Calculated properties

Cd5Se4Te (Cm), neutral vacant Se site (site 4 of 4), 30-atom cell, from the pure elements by PW91 (remark: doubtful: it includes the strain energy of another functional's geometry) => formation energy 2.76 eV
In3NAsSb (P3m1), neutral vacant N site, 24-atom cell, from the pure elements by DFT-PBE => formation energy -0.92 eV